Task: estimate the PBEsol+DMFT result for orthorhombic dititanium monoxide (space group Pnnm).
Answer: largest persistent d-electron local moment in the paramagnet 0.107 Bohr magnetons, largest instantaneous d-shell moment m_inst 1.582 Bohr magnetons and quasiparticle mass enhancement 1.213